Calculated properties

| compound | space group | case | method | remark | electron affinity (EA) [eV] |
|---|---|---|---|---|---|
| Ga2BP3 | P3m1 | (11-20) surface, 7.3 Å thick | r2SCAN+D3(BJ)-ATM | - | 4.41 |
| In2Te | P-3m1 | (0001) surface, 5.5 Å film | MGGAC | - | 3.59 |
| KCoCl3 | - | slab cut parallel to the (10-10) plane, approximately 12 Å thick, indexed in the ordered unit cell, with Na on the outermost K sites | r²SCAN | doubtful: the run may have ended in a false, metastable or unconverged electronic or spin state | 5.38 |
| Na3Ba3PBi2 | P-62m | (10-10) surface, 14.5 Å thick | HISS | - | 2.33 |
| Hf3N4 | R-3m | (11-20) surface, 6.8 Å film | r²SCAN | - | 2.26 |
| ZrSSe | P2/m | isolated sheet, 4 monolayers | optB86b-vdW | - | 5.52 |
| Si4CGe3 | I-42m | (100) surface, 7.9 Å thick | r2SCAN+SOC | - | 4.87 |
| Cs2LiFeCl6 | - | slab cut parallel to the (110) plane, approx. thickness 14 Å, Br instead of the outermost Cl | HISS | - | 5.29 |